First-principles data

Sc4SnBiN2 (space group P-6m2), (11-20) surface, 6.6 Å film by PET-OMat-S (machine-learned potential) -> γ<sub>surf</sub> 1.0 J/m²
Au4Cu4Sn (space group I4/m), (001) surface, 4.3 Å film by PET-OMAD-S (machine-learned potential) -> γ<sub>surf</sub> 1.2 J/m²